First-principles data

crystal	symmetry	method	electron effective mass [m_e]
Ga2AlPSb2	I-4m2	PBE+D4	0.18